r²SCAN+rVV10 gives triclinic C3Sr [#2] an E_form of -0.11 eV atom⁻¹. r²SCAN+rVV10 gives orthorhombic As2Au2CaSr [#58] a crystal density of 8.02 g/cm3 and a density of states at the Fermi energy of 0.031 per eV per atom. the Wannier-Mott model (on r²SCAN's masses and permittivity) predicts that CsK2As [Fm-3m] has a Wannier–Mott exciton Rydberg energy Ry* of 0.051 eV and an exciton Bohr radius (Wannier-Mott model) of 23.1 angstrom. r²SCAN gives tetragonal OsSiTa2(110) [#86] an E_surf of 2.35 J m-2. r²SCAN predicts that Sr2MnS3 [Pnma] has a crystal density of 3.75 g/cm3 and an atomisation energy per atom of 4.61 eV atom⁻¹. r²SCAN gives orthorhombic GeSrW4 [#51] an E_form of -0.17 eV atom⁻¹. r²SCAN gives monoclinic Al5Fe2Ga3 [#4] an atomic volume of 15.0 Å³/atom. r²SCAN+rVV10 predicts that rhombohedral GeS3Sc [#148] has a net magnetization of 0.00 Bohr magnetons per atom.